A substitutional Zr impurity at the Ga site (Zr_Ga) in zinc-blende GaP in F4̄3m (charge -1, spin 1, about Td symmetry, nucleus: P with 3 Ga at 2.33 to 2.34 Å and 1 Zr at 2.51 Å, 2.51 Å from the atom with the most spin, mean of 4 alike) was studied in hybrid DFT (HSE06) (remark: the isotropic part lacks core polarization), where its isotropic hfcc a(³¹P) equals -48.0 MHz and its ³¹P dipolar HFC A_dip (A∥ = A_iso + 2A_dip) equals -0.86 MHz.